Computed values

an α-In2Se3-type monolayer of GaInS3 (S-Ga-S-In-S from the bottom) (the polar form is the one with its fourfold metal below, uniform polarization reversal at fixed lattice, starting with the fourfold metal below and sixfold above, s is the path length over all atoms) was studied in r2SCAN+rVV10 (remark: not checked against measurements), where its energy relative to the start at s = 4.26 Å equals 557.6 meV per 5-atom cell.